| crystal | symmetry | system | method | remark | work function [eV] |
|---|---|---|---|---|---|
| iron monosilicide | - | (001)-oriented slab, about 9 Å thick, with Pd for the outermost Fe | DFT (PBE) | doubtful | 4.39 |
| TaMoSe4 (tantalum molybdenum selenide) | Cm | two-dimensional structure, 2 layers | r2SCAN+rVV10 | - | 5.67 |
| PtPb4 intermetallic | Ccce | (001) surface, 13.3 Å film | DFT (PBE) | - | 3.84 |
| rock-salt aluminum arsenide | - | (001) surface, 10.6 Å film | DFT (PBE) | - | 4.75 |